When hexagonal Zr3NiAuCuAl3 (P-6, #174) is calculated with PET-OMat-S (machine-learned potential), the Hill shear modulus is 53.23 GPa, the E_Hill is 139.6 GPa, the elastic constant C11 is 183.9 GPa, the elastic constant C12 is 71.73 GPa, the elastic constant C13 is 111.7 GPa and the elastic constant C33 is 153.3 GPa.
When tetragonal intermetallic Zr3TiAg2Cu2 (I4mm, #107) is calculated with PET-OMat-S (machine-learned potential), the Hill shear modulus is 43.33 GPa, the E_Hill is 114.3 GPa, the highest phonon frequency at q = 0 for the cell used in the calculation is 236.8 cm⁻¹, the ΔE_mix vs. P4mm Ti2AgCu and P4mm Zr2AgCu is 18.95 meV atom⁻¹, the Poisson's ratio (Voigt–Reuss–Hill average) is 0.320 and the aggregate compressional wave velocity VP is 4.638 km/s.
We ran PET-OMAD-S (machine-learned potential) on rhombohedral MgZn4S5 (magnesium zinc sulfide) (R3m, #160) and found that its Hill shear modulus is 28.60 GPa, its E_Hill is 75.63 GPa, its elastic constant C11 is 118.1 GPa, its elastic constant C12 is 51.00 GPa, its elastic constant C13 is 42.92 GPa and its elastic constant C33 is 128.8 GPa.
When Zr3Ti3Ge2Si (P-62m) is calculated with PET-OMat-S (machine-learned potential), the Hill shear modulus is 68.50 GPa, the E_Hill is 173.9 GPa, the elastic constant C11 is 209.6 GPa, the elastic constant C12 is 85.14 GPa, the elastic constant C13 is 91.56 GPa and the elastic constant C33 is 177.6 GPa.
We ran PET-MAD-S 1.6 (machine-learned potential) on triclinic Ag2Zn2AlInSe6 (P1, #1) and found that its Hill shear modulus is 18.56 GPa, its E_Hill is 49.84 GPa, its highest phonon frequency at q = 0 for the cell used in the calculation is 358.5 cm⁻¹, its ΔE_mix vs. Cm AgZnInSe3 and Cm AgZnAlSe3 is 0.803 meV atom⁻¹, its Poisson's ratio (Voigt–Reuss–Hill average) is 0.343 and its aggregate compressional wave velocity VP is 3.821 km/s.
When monoclinic intermetallic Ca2Ag3Ga (Cm, #8) is calculated with PET-OMat-S (machine-learned potential), the Hill shear modulus is 18.19 GPa, the E_Hill is 48.41 GPa, the Poisson's ratio (Voigt–Reuss–Hill average) is 0.331, the aggregate compressional wave velocity VP is 3.564 km/s, the S-wave velocity of the polycrystalline material is 1.793 km/s and the elastic-constant Debye temperature TD is 210.0 K.
When rhombohedral B7NSb6 (R3, #146) is calculated with PET-OMat-S+D3(BJ) (machine-learned potential), the Hill shear modulus is 96.01 GPa, the E_Hill is 226.5 GPa, the elastic constant C11 is 253.2 GPa, the elastic constant C12 is 50.60 GPa, the elastic constant C13 is 43.36 GPa and the elastic constant C33 is 280.4 GPa.
When α-quartz silica (under 1.5 GPa) is calculated with DFT-r2SCAN, the Hill shear modulus is 44.09 GPa, the E_Hill is 100.2 GPa, the elastic constant C11 is 90.01 GPa, the elastic constant C12 is 18.79 GPa and the elastic constant C13 is 19.52 GPa. Experiment gives SiO2 (quartz, P3121) at ambient pressure a shear modulus of 45 GPa (isotropic polycrystalline average) and a Young's modulus of 76 GPa (single crystal, whisker, tensile along whisker axis). Experiment gives SiO2 (α-quartz, P3121) at ambient pressure a C11 of 86.83 GPa, a C12 of 7.1 GPa (single crystal, 298 K, constant electric field, average of literature values) and a C13 of 12.009 GPa (single crystal, 298 K, constant electric field).
We ran PET-OMat-S (machine-learned potential) on monoclinic VSb4 (vanadium antimonide) (C2/c, #15) and found that its Hill shear modulus is 19.11 GPa, its E_Hill is 48.89 GPa, its Poisson's ratio (Voigt–Reuss–Hill average) is 0.279, its aggregate compressional wave velocity VP is 3.088 km/s, its S-wave velocity of the polycrystalline material is 1.710 km/s and its elastic-constant Debye temperature TD is 188.3 K.
When tetragonal intermetallic SrCa3Ga2 (P4mm, #99) is calculated with DFT-PBEsol, the Hill shear modulus is 18.92 GPa, the E_Hill is 45.97 GPa, the elastic constant C11 is 51.55 GPa, the elastic constant C12 is 17.45 GPa, the elastic constant C13 is 16.77 GPa and the elastic constant C33 is 38.83 GPa.
We ran Stillinger-Weber (force field) on monoclinic Zn3CdSSeTe2 (Cm, #8) and found that its Hill shear modulus is 29.76 GPa, its E_Hill is 78.03 GPa, its highest phonon frequency at q = 0 for the cell used in the calculation is 410.6 cm⁻¹, its ΔE_mix vs. I-42m Cd4SSeTe2 and I-42m Zn4SSeTe2 is 7.503 meV atom⁻¹, its Poisson's ratio (Voigt–Reuss–Hill average) is 0.311 and its aggregate compressional wave velocity VP is 4.492 km/s.
We ran PET-OMAD-S (machine-learned potential) on monoclinic Y2TaNbO8 (yttrium tantalum niobium oxide) (C2, #5) and found that its Hill shear modulus is 71.27 GPa, its E_Hill is 185.4 GPa, its highest phonon frequency at q = 0 for the cell used in the calculation is 796.0 cm⁻¹, its ΔE_mix vs. C2/c YTaO4 and C2/c YNbO4 is -0.160 meV atom⁻¹, its Poisson's ratio (Voigt–Reuss–Hill average) is 0.301 and its aggregate compressional wave velocity VP is 6.139 km/s.
We ran PET-MAD-S 1.6 (machine-learned potential) on tetragonal BaGa2SiN4 (I-42m, #121) and found that its Hill shear modulus is 67.37 GPa, its E_Hill is 175.1 GPa, its elastic constant C11 is 239.3 GPa, its elastic constant C12 is 115.2 GPa, its elastic constant C13 is 117.8 GPa and its elastic constant C33 is 159.2 GPa.
We ran PET-OMAD-S (machine-learned potential) on monoclinic gold(III) phosphate (AuPO4) (C2/c, #15) (remark: doubtful: it relaxed to a cell whose proportions differ from the given one's by over 8%) and found that its Hill shear modulus is 13.63 GPa, its E_Hill is 35.19 GPa, its Poisson's ratio (Voigt–Reuss–Hill average) is 0.291, its aggregate compressional wave velocity VP is 2.888 km/s, its S-wave velocity of the polycrystalline material is 1.568 km/s and its elastic-constant Debye temperature TD is 213.2 K.
We ran DFT-PBEsol on LuGaNb2O8 (Cm) and found that its Hill shear modulus is 45.88 GPa, its E_Hill is 125.6 GPa, its highest phonon frequency at q = 0 for the cell used in the calculation is 885.3 cm⁻¹, its ΔE_mix vs. C2/m GaNbO4 and C2/m LuNbO4 is 36.94 meV atom⁻¹, its Poisson's ratio (Voigt–Reuss–Hill average) is 0.368 and its aggregate compressional wave velocity VP is 6.222 km/s.
When TiAgAl (P63/mmc) is calculated with MACE-MPA-0 (machine-learned potential), the Hill shear modulus is 48.83 GPa, the E_Hill is 124.8 GPa, the elastic constant C11 is 193.3 GPa, the elastic constant C12 is 79.86 GPa, the elastic constant C13 is 51.97 GPa and the elastic constant C33 is 120.4 GPa.
We ran PET-OMat-S (machine-learned potential) on monoclinic Li2SiSe3 (Cc, #9) and found that its Hill shear modulus is 13.43 GPa, its E_Hill is 34.78 GPa, its Poisson's ratio (Voigt–Reuss–Hill average) is 0.295, its aggregate compressional wave velocity VP is 3.743 km/s, its S-wave velocity of the polycrystalline material is 2.019 km/s and its elastic-constant Debye temperature TD is 234.5 K.
When Pd2Au3In3 (P-62m) is calculated with PET-OMat-S (machine-learned potential), the Hill shear modulus is 32.53 GPa, the E_Hill is 88.28 GPa, the elastic constant C11 is 166.7 GPa, the elastic constant C12 is 94.37 GPa, the elastic constant C13 is 82.98 GPa and the elastic constant C33 is 107.2 GPa.
We ran PET-OMAD-S (machine-learned potential) on Au3AlRh2S6 (C2/m) and found that its Hill shear modulus is 31.69 GPa, its E_Hill is 85.93 GPa, its highest phonon frequency at q = 0 for the cell used in the calculation is 437.2 cm⁻¹, its ΔE_mix vs. R-3m AuRhS2 and R-3m AuAlS2 is -17.22 meV atom⁻¹, its Poisson's ratio (Voigt–Reuss–Hill average) is 0.356 and its aggregate compressional wave velocity VP is 4.321 km/s.
When tetragonal ScRu2P2 (scandium ruthenium phosphide) (I4/mmm, #139) is calculated with PET-MAD-S 1.6 (machine-learned potential), the Hill shear modulus is 98.12 GPa, the E_Hill is 245.4 GPa, the elastic constant C11 is 304.4 GPa, the elastic constant C12 is 97.40 GPa, the elastic constant C13 is 90.18 GPa and the elastic constant C33 is 310.5 GPa.
We ran EAM (force field) on monoclinic intermetallic Ti2Ag3 (C2/m, #12) and found that its Hill shear modulus is 30.65 GPa, its E_Hill is 84.20 GPa, its Poisson's ratio (Voigt–Reuss–Hill average) is 0.373, its aggregate compressional wave velocity VP is 4.373 km/s, its S-wave velocity of the polycrystalline material is 1.966 km/s and its elastic-constant Debye temperature TD is 254.0 K.
We ran PET-OMat-S (machine-learned potential) on CaAgAl4Ge2 (R-3m) and found that its Hill shear modulus is 30.08 GPa, its E_Hill is 77.60 GPa, its elastic constant C11 is 104.7 GPa, its elastic constant C12 is 46.63 GPa, its elastic constant C13 is 38.42 GPa and its elastic constant C33 is 98.16 GPa.
We ran DFT-PBEsol on cubic K3BiTe4 (potassium bismuth telluride) (I-43m, #217) and found that its Hill shear modulus is 4.56 GPa, its E_Hill is 12.23 GPa, its elastic constant C11 is 21.90 GPa, its elastic constant C12 is 8.33 GPa, its elastic constant C44 is 3.47 GPa and its Poisson's ratio (Voigt–Reuss–Hill average) is 0.341.
When hexagonal intermetallic VZn3 (P63/mmc, #194) is calculated with SevenNet-0 (machine-learned potential), the Hill shear modulus is 21.75 GPa, the E_Hill is 60.60 GPa, the energy per atom referenced to the Pm-3m structure is 39.77 meV atom⁻¹, the Poisson's ratio (Voigt–Reuss–Hill average) is 0.393, the aggregate compressional wave velocity VP is 4.142 km/s and the S-wave velocity of the polycrystalline material is 1.738 km/s.